Calculated properties

compound & case & theory & remark & result \\
\hline
a-InGaZnO$_{4}$ with OH coverage of 6.9 nm⁻² & surface O atom (bonded to Zn and Ga, and to Ga of the adsorbate; 0.6 Å below the adsorbate-free surface's top heavy atom) beside the adsorbed product of the step O-GaEt2* + H2O → O-GaEt(OH)* + C2H6 (earlier: GaEt3 binds at O-H and loses Et as C2H6), adsorption density 0.86 nm⁻² & PBEsol ΔSCF on r2SCAN+rVV10 geometries & its lab check passed, but had no case like this; one small patch, and a learned potential made the glass; the surface is metastable, as it has a lower form; the product may have lower forms & core-level O 1s binding energy (from the vacuum level of the adsorbate-free surface, calibrated to one measured line) 535.19 eV; core-level O 1s binding-energy shift (relative to the substrate's own line) 0.55 eV \\
ClF$_{3}$ adsorbed on Si-CH$_{3}$-terminated a-SiO$_{2}$ (4.1 Si-CH$_{3}$ nm⁻²) & non-dissociative adsorption, θ = 0.69 nm⁻² & HSE06-D3//r2SCAN+rVV10 & not checked against measurements; one small patch, and a learned potential made the glass; at best metastable, as a reacted form is lower in r2SCAN+rVV10 & adsorption energy (negative if bound) -0.43 eV \\